First-principles data

Crystal	Symmetry	Functional	Remark	Calculated VBM–CBM gap [eV]
Pt7Nb2	C2/m, No. 12	PBEsol	doubtful: it relaxed to a cell whose proportions differ from the given one's by over 8%	0.00